Q: What does optB88-vdW//rev-vdW-DF2 give for an adlayer of Me-amd on Co(0001) (0.85 nm² cell, Me-amd: N,N'-dimethylacetamidinate) (remark: not checked against measurements; a forced packing, past saturation)?
A: The average formation energy ΔE_form per adsorbed species at 4.7 adsorbates/nm², with gaseous CH4, NH3 and H2 as references is 4.25 eV.

Task: estimate the optB88-vdW//rev-vdW-DF2 result for an adsorbed CH3C5H4 layer on iridium (211) (A = 1.09 nm²) (remark: not checked against measurements).
Answer: integral formation energy per adsorbate at 0.9 nm⁻², CH4(g)/H2(g) references 3.64 eV, integral formation energy per adsorbate at 1.8 nm⁻², CH4(g)/H2(g) references 3.77 eV and integral formation energy per adsorbate at 2.7 nm⁻², CH4(g)/H2(g) references 4.03 eV

Task: estimate the optB88-vdW//rev-vdW-DF2 result for acetylacetonate adsorbed on Mo(321) (1.11 nm² cell, acac: acetylacetonate) (remark: not checked against measurements; a forced packing, past saturation).
Answer: average formation energy ΔE_form per adsorbed species at 4.5 adsorbates/nm², with gaseous CH4, H2O and H2 as references 3.15 eV

Task: estimate the rev-vdW-DF2 result for adsorbed layer of H atoms on Rh(211) (A = 1.07 nm²) (remark: lies above a mixture of thinner and denser layers in rev-vdW-DF2).
Answer: adlayer formation energy per adsorbate at 15.0/nm², with gas-phase H2 as the reference state -0.46 eV

Task: estimate the optB88-vdW//rev-vdW-DF2 result for a layer of adsorbed CH3C on Si-terminated TiSi(210) (lattice parameters b < c < a) (A = 0.97 nm²) (remark: not checked against measurements).
Answer: integral formation energy per adsorbate at 7.2 nm⁻², CH4(g)/H2(g) references 1.96 eV and integral formation energy per adsorbate at 8.2 nm⁻², CH4(g)/H2(g) references 2.02 eV

Task: estimate the r²SCAN+rVV10//rev-vdW-DF2 result for an adlayer of atomic H on Co/Si-terminated CoSi2(110) (1.21 nm² cell) (remark: not checked against measurements; lies above a mixture of thinner and denser layers in rev-vdW-DF2).
Answer: adlayer formation energy per adsorbate at 2.5/nm², with gas-phase H2 as the reference state -0.39 eV

Q: What does RPBE//rev-vdW-DF2 give for CN(ads) on tetragonal MoSi2(112), Si termination (A = 1.24 nm²) (remark: not checked against measurements)?
A: The average formation energy ΔE_form per adsorbed species at 0.8 adsorbates/nm², with gaseous CH4, NH3 and H2 as references is 2.51 eV, the average formation energy ΔE_form per adsorbed species at 3.2 adsorbates/nm², with gaseous CH4, NH3 and H2 as references is 2.76 eV and the average formation energy ΔE_form per adsorbed species at 4.8 adsorbates/nm², with gaseous CH4, NH3 and H2 as references is 2.86 eV.

Q: What does RPBE//rev-vdW-DF2 give for the C49-TiSi2(021) slab (bulk axes a < c < b) with a layer of Ti adatoms on its Si-terminated surface (A = 1.36 nm²) (remark: not checked against measurements; may include the slab's own magnetism)?
A: The average formation energy per adsorbate with respect to solid Ti, 18.4 adsorbates/nm² is -0.06 eV.

Q: What does rev-vdW-DF2 give for an adlayer of (CH3)3CN on Si-terminated Mo3Si(110) (2.03 nm² cell) (remark: not checked against measurements; the surface itself rearranges; a forced packing, past saturation; may be far too high, as forms that rebuild the surface were set aside)?
A: The average formation energy ΔE_form per adsorbed species at 4.9 adsorbates/nm², with gaseous CH4, NH3 and H2 as references is 3.41 eV.

Task: estimate the r²SCAN+rVV10//rev-vdW-DF2 result for an adlayer of Cp on Ni/Si-terminated NiSi(010) (axes b < a < c) (A = 1.73 nm²) (remark: not checked against measurements).
Answer: integral formation energy per adsorbate at 4.0 nm⁻², CH4(g)/H2(g) references 5.72 eV

Task: estimate the RPBE//rev-vdW-DF2 result for C5H4Et adsorbed on Ru(10-15) (A = 1.69 nm²) (remark: not checked against measurements; a forced packing, past saturation).
Answer: integral formation energy per adsorbate at 4.7 nm⁻², CH4(g)/H2(g) references 8.63 eV

Task: estimate the RPBE//rev-vdW-DF2 result for CHC(ads) on tetragonal WSi2(112), Si termination (A = 1.24 nm²) (remark: not checked against measurements; the surface itself rearranges).
Answer: integral formation energy per adsorbate at 0.8 nm⁻², CH4(g)/H2(g) references 3.03 eV, integral formation energy per adsorbate at 1.6 nm⁻², CH4(g)/H2(g) references 3.09 eV, integral formation energy per adsorbate at 4.8 nm⁻², CH4(g)/H2(g) references 3.63 eV, integral formation energy per adsorbate at 6.4 nm⁻², CH4(g)/H2(g) references 3.69 eV, integral formation energy per adsorbate at 8.0 nm⁻², CH4(g)/H2(g) references 3.81 eV and integral formation energy per adsorbate at 8.8 nm⁻², CH4(g)/H2(g) references 3.90 eV

Task: estimate the RPBE//rev-vdW-DF2 result for CoSi(100) slab with Co/Si termination and a CH3C adsorbate layer (A = 1.17 nm²) (remark: not checked against measurements).
Answer: integral formation energy per adsorbate at 7.7 nm⁻², CH4(g)/H2(g) references 3.13 eV

Q: What does RPBE//rev-vdW-DF2 give for an adlayer of CuCp on Al-terminated θ-CuAl2(001) (A = 1.83 nm²) (remark: not checked against measurements; lies above a mixture of thinner and denser layers in rev-vdW-DF2)?
A: The average formation energy per adsorbed species at 1.1 per square nanometre, referred to solid copper and the gases CH4 and H2 is 6.53 eV and the average formation energy per adsorbed species at 2.2 per square nanometre, referred to solid copper and the gases CH4 and H2 is 6.69 eV.

Task: estimate the RPBE//rev-vdW-DF2 result for an adlayer of atomic C on Si-terminated MnP-type RhSi(011) (axes b < a < c) (1.58 nm² cell) (remark: not checked against measurements).
Answer: integral formation energy per adsorbate at 0.6 nm⁻², CH4(g)/H2(g) references 3.13 eV and integral formation energy per adsorbate at 2.5 nm⁻², CH4(g)/H2(g) references 3.07 eV

Q: What does optB88-vdW//rev-vdW-DF2 give for an adsorbate layer of CHC on RuAl(100) with Al termination (A = 1.07 nm²) (remark: not checked against measurements)?
A: The integral formation energy per adsorbate at 0.9 nm⁻², CH4(g)/H2(g) references is 3.39 eV, the integral formation energy per adsorbate at 1.9 nm⁻², CH4(g)/H2(g) references is 3.38 eV, the integral formation energy per adsorbate at 3.7 nm⁻², CH4(g)/H2(g) references is 3.41 eV, the integral formation energy per adsorbate at 5.6 nm⁻², CH4(g)/H2(g) references is 3.46 eV, the integral formation energy per adsorbate at 7.4 nm⁻², CH4(g)/H2(g) references is 3.50 eV and the integral formation energy per adsorbate at 8.4 nm⁻², CH4(g)/H2(g) references is 3.57 eV.